Simulation summary

ordered Hf0.75Zr0.25O2 (space group P1); r2SCAN+D3(BJ)-ATM (remark: doubtful: it includes the strain energy of another functional's geometry); energy of mixing from HfO2 and ZrO2 in the Pca21 structure 0.108 meV/atom